Computed values

crystal  space group  method  volume [Å³ per atom]
Ba2SbBr  R-3m  PET-OMAD-S (machine-learned potential)  41
TiNbCSi  #25  PET-MAD-S 1.6 (machine-learned potential)  14